{"compound": "Y5InN6", "space_group": "C2/m", "method": "DFT-LDA", "hole effective mass mh* harmonically averaged over directions [mₑ]": 0.464}